Computed values

Formula  System  Theory  Remark  Result
clean TiN(100) surface after uptake of 22.4 H atoms/nm²  reaction 1/2 H2(g) → H(surface), periodic surface cell, 0.71 nm² in area  rev-vdW-DF2//r²SCAN+rVV10  not checked against measurements; a rebuilt layer, which a real surface needn't reach  average reaction energy from zero to this coverage 0.06 eV; coverage-averaged reaction energy, 16.8 nm⁻² → this coverage 0.10 eV
dried non-crystalline SiO2 with strained, surface-exposed Si and free OH at an areal density of 1.4 nm⁻²  I atom (in HI2Si; bonded to Si; one of 2 alike) of reacted SiH2I2 (split into HI2Si (on O) and H (on Si)), at a coverage of 0.69/nm²  r²SCAN ΔSCF on r²SCAN+rVV10 geometries  its lab check passed, but had no case like this; one small patch, and a learned potential made the glass; the surface is metastable, as it has a lower form; other products may be lower  EB(I 3d5/2) (adsorbate-free surface E_vac = 0, calibrated to one experimental line) 625.97 eV
wurtzite ZnO with 16.7% Mg on the cation sublattice  (0001) layer biaxially strained by -3%, one quasi-random Zn40Mg8O48 structure, one polar domain  GGA-PBEsol  the same calculation in r2SCAN+rVV10 missed its lab check  piezoelectric charge constant d33,f of a clamped film, perpendicular to the film plane 3.56 pm/V
unpassivated AlN(10-10) surface  etch step CH2F2(g) → CH2 (on 1 N) + 2 F (each on 1 Al) (CH2F2 breaking its C-F bond), simulation box with 0.93 nm² in-plane area  r²SCAN+rVV10  not checked against measurements  initial-state adsorption energy Ead (negative for binding) -1.02 eV; ΔE_rxn from isolated reactants to product -5.70 eV